{"compound": "single Co adatom on the Ru(0001) surface whose outermost layer is one-quarter Ga", "method": "GGA-PBEsol", "remark": "the added element's arrangement is assumed", "shortest distance to an Ru atom at the most stable adsorption site [Å]": 2.32, "adsorption height at the most stable site, measured from the clean surface's topmost atom [Å]": 1.41, "Bader charge q in the most favorable site [e]": 0.10, "magnitude of the Hirshfeld atomic spin population N↑ − N↓ of the adatom at the minimum-energy site [Bohr magnetons]": 1.65}